First-principles data

Co<sub>2</sub>Nb<sub>2</sub>O<sub>7</sub> (C2/c) by r2SCAN meta-GGA -> highest spin moment of any atom 2.620 μB
Nb<sub>2</sub>TiVSe<sub>8</sub> (C2/m), biaxially strained by +1.5% in the (001) plane by HSEsol -> highest spin moment of any atom 2.073 μB
Gd<sub>2</sub>Cd<sub>6</sub>Si<sub>3</sub> (P-62m) by PBE+U -> highest spin moment of any atom 6.940 μB
YMn8Zn3 (I4_1/amd) by DFT (PBE) -> highest spin moment of any atom 0.640 μB
CdMnTe2 (Cm) by HSE06 hybrid DFT -> highest spin moment of any atom 4.428 μB
CuTiF<sub>6</sub> (P-1) by DFT (PBEsol) -> highest spin moment of any atom 0.741 μB
CdNi<sub>2</sub>Br<sub>6</sub>, two-dimensional structure, uniaxial ΔL/L<sub>0</sub> = -1% along the in-plane direction orthogonal to a shortest lattice vector by DFT-LDA -> highest spin moment of any atom 1.310 μB, strain energy per atom 0.512 meV atom⁻¹, in-plane uniaxial stress (+ tensile, − compressive) -0.423 N/m
MgCu2CrF7 (Imma) by PBE+U -> highest spin moment of any atom 2.970 μB
CoCd2Ga2 (I41/amd) by DFT (PBE) -> highest spin moment of any atom 0.000 μB
Fe3SO6 (R3), at 10 GPa by HSEsol -> highest spin moment of any atom 4.028 μB
rutile NiF<sub>2</sub>, biaxially strained by +1.6% in the (001) plane by rSCAN -> highest spin moment of any atom 1.762 μB [experiment: unstrained NiF2 (rutile, P42/mnm): ordered moment = 2 μB (for Ni)]
Heusler Co<sub>2</sub>MnSb (Fm-3m) by r2SCAN meta-GGA -> highest spin moment of any atom 3.597 μB, ν (Hill average) 0.290, longitudinal acoustic velocity (polycrystalline average) 5.704 km s⁻¹, S-wave velocity of the polycrystalline material 3.103 km s⁻¹, Debye temperature from elastic constants 434.8 K
MoCd<sub>6</sub> (Fm-3m) by DFT (PBEsol) -> highest spin moment of any atom 0.124 μB
CdMnSe<sub>2</sub> (Pm), ε<sub>biax</sub> = +3% in the (100) plane, all other strains zero by mBJ -> highest spin moment of any atom 4.294 μB
K3Fe2Cl7 (I4/mmm) by DFT-LDA -> highest spin moment of any atom 3.488 μB
Ta2V3Si3C (P63/mcm) by DFT (PBE) -> highest spin moment of any atom 0.000 μB